With r2SCAN meta-GGA, we obtain for tetragonal Al4MgSb5 in #82 a density of 4.07 g/cm3, an energy above the convex hull of competing phases of 79 meV per atom, an atomisation energy per atom of 3.10 eV/atom and a DOS at the Fermi level of 0.41 per eV per atom.
With r2SCAN+rVV10, we obtain for triclinic IrBi2Te5 in #2 a density of 8.06 g/cm3, an energy above the convex hull of competing phases of 54 meV per atom, an atomisation energy per atom of 3.39 eV/atom and a DOS at the Fermi level of 0.20 per eV per atom.
With r2SCAN+U, we obtain for Sr8ScAl3Ru4O24 in Pm-3m a ΔH_f of -2.64 eV/atom.
With HSE06 hybrid DFT, we obtain for trigonal ScMgCl4 in #164 a computed band gap of 0.81 eV.
Calculations on rhombohedral Mn2Ti4Mg in #166 with r2SCAN meta-GGA yield a net magnetization of 0.00 μB/atom.
Calculations on 1T-TiS2 in #164 with HSE06 hybrid DFT yield a computed E_g (direct) of 1.11 eV.
Calculations on cubic AlF3 in #221 with HSE06 hybrid DFT yield a computed E_g (direct) of 10.95 eV. Experiment gives AlF3 (R-3c) a band gap of 11.0 eV (approximate value).
With r2SCAN+rVV10, we obtain for Cs2ErInBr6 in P21/c (remark: 4f moments left out) a net magnetization of 0.00 μB/atom.
Calculations on monoclinic TiSc2Na2KSe6 in #12 with r2SCAN meta-GGA (remark: the magnetic order is undecided) yield a net magnetization of 0.03 μB/atom.
With r2SCAN meta-GGA, we obtain for orthorhombic GaScN2 in #31 a density of 5.12 g/cm3 and an atomisation energy per atom of 5.43 eV/atom.
Calculations on rhombohedral Ta2HfN4H2 in #166 (plane: (0 0 1), along: 1 0 0) with DFT (PBEsol) yield an ideal shear strength (ISS) of 1.0 GPa and a critical shear strain γ_c at peak stress of 4 %.
With PBEsol+DMFT at 600 K with a fixed double counting, paramagnetic, we obtain for rhombohedral TiKTe2 in #166 (double counting: fixed, bands: pbesol, kelvin: 600) a charge gap of the paramagnetic DMFT solution of 0.0 eV, a mass renormalisation factor within DMFT of 1.95, a γ per formula unit (DMFT) of 29.8 mJ/(mol K²), a largest long-lived local moment along one axis in paramagnetic DMFT of 0.81 Bohr magnetons and a largest single-axis instantaneous local moment from dynamical mean-field theory of 1.66 Bohr magnetons.